Computed values

a C11b MoSi<sub>2</sub> bicrystal with W-for-Mo substitution at its (112)[1-10] symmetric tilt boundary (1.22 solute atoms per nm²) was studied in PBEsol (remark: not checked against measurements; the solute's site lies off the boundary plane), where its segregation energy from the same sort of site in bulk MoSi2 (negative if bound) (most stable site) equals -0.04 eV.